First-principles data

* fluorine-terminated silicon (110) with one Si-F bond per top-layer atom, etch step (*Si)SiF3 + HF(g) → *SiH + SiF4(g) (HF breaking the last Si-Si back bond; once the site has reacted with 2 F2), 1.25 nm² cell: r2SCAN+rVV10 (remark: may include the relief of strain in an etched pit) length of the newly formed Si–H bond in the product 1.48 angstrom